DFT results

formula & functional & calculated Eg^dir [eV] & quasiparticle weight at the valence band maximum & Z_CBM & experimental value \\
\hline
geikielite (magnesium titanate) & GW (G0W0@r²SCAN) & 5.93 & 0.75 & 0.75 & band gap = 3.7 eV (298 K) \\